Compound	Space group	Theory	Result	measured
Hf3Os2Bi2	I4/mmm	r²SCAN	mass per unit volume 14.13 g/cm³; energy relative to competing phases 33 meV/atom; cohesive energy of the solid 6.18 eV atom⁻¹; density of states at the Fermi energy 0.26 per eV per atom	-
Sr₂Fe₃CuAs₄	P4₂/mcm	r²SCAN	mass per unit volume 5.86 g/cm³; energy relative to competing phases 4 meV/atom; cohesive energy of the solid 3.94 eV atom⁻¹; density of states at the Fermi energy 0.07 per eV per atom	-
SmBe₂Si₂	I4/mmm	r²SCAN	mass per unit volume 4.90 g/cm³; energy relative to competing phases 105 meV/atom; density of states at the Fermi energy 0.34 per eV per atom	-
Ba₃Si₆O₉N₄	P3	r²SCAN	mass per unit volume 4.18 g/cm³; energy relative to competing phases -14 meV/atom; cohesive energy of the solid 6.22 eV atom⁻¹	-
Sr₈CrNb₁₅O₄₈	P1	r²SCAN	mass per unit volume 5.10 g/cm³; energy relative to competing phases 19 meV/atom; cohesive energy of the solid 6.55 eV atom⁻¹	-
ZnBe₃Se₄	I4̄2m	r²SCAN	mass per unit volume 4.58 g/cm³; energy relative to competing phases 14 meV/atom; cohesive energy of the solid 3.78 eV atom⁻¹	-
Hf₂ZrCN₂	C2/c	r²SCAN	mass per unit volume 11.19 g/cm³; energy relative to competing phases 13 meV/atom; cohesive energy of the solid 7.62 eV atom⁻¹; density of states at the Fermi energy 0.24 per eV per atom	-
Ba₃₁O₃₀(OH)Br	P1	PBE0	mass per unit volume 5.86 g/cm³; energy relative to competing phases 24 meV/atom	-
BC35N2	Cm	r²SCAN+rVV10	mass per unit volume 2.32 g/cm³; energy relative to competing phases 36 meV/atom; cohesive energy of the solid 7.56 eV atom⁻¹; density of states at the Fermi energy 0.04 per eV per atom	-
Mg₄ON₂	R3m	r²SCAN+rVV10	mass per unit volume 2.73 g/cm³; energy relative to competing phases 97 meV/atom; cohesive energy of the solid 4.27 eV atom⁻¹	-
AgBiO3	Pnn2	r²SCAN	mass per unit volume 7.89 g/cm³; energy relative to competing phases 134 meV/atom; cohesive energy of the solid 3.30 eV atom⁻¹	AgBiO3 (ilmenite-type, R-3): density 8.18 g/cm³ (296 K, from unit cell, neutron powder diffraction)
NaBaSr₂CuSc₂O₅Te₂	Cmme	r²SCAN	mass per unit volume 5.29 g/cm³; energy relative to competing phases 56 meV/atom; cohesive energy of the solid 5.31 eV atom⁻¹	-